Computed values

Calculations on NbCo2Ti (space group Fm-3m) with HSE06 yield a formation energy per atom of -0.4 eV per atom.

Calculations on YTlSTe (space group R3m) with r²SCAN yield a formation energy per atom of -1.5 eV per atom.

With r²SCAN+SOC, we obtain for CuSi (space group Immm) a formation energy per atom of 0.1 eV per atom.

With optB88-vdW, we obtain for In2Al5P3As4 (space group R3m) (remark: doubtful: it includes the strain energy of another functional's geometry) a formation energy per atom of -0.5 eV per atom.

Calculations on LiFeF4 (space group I-4) with HSE06 yield a formation energy per atom of -2.7 eV per atom.

With PBEsol, we obtain for InBiO2 (space group R-3m) a formation energy per atom of -1.3 eV per atom.

With r²SCAN, we obtain for Ga5AlP3As3 (space group P3m1) a formation energy per atom of -0.5 eV per atom.

With SG4, we obtain for ordered W0.625Mo0.375 (space group Pm) (remark: doubtful: it includes the strain energy of another functional's geometry) a formation energy per atom of 0.1 eV per atom.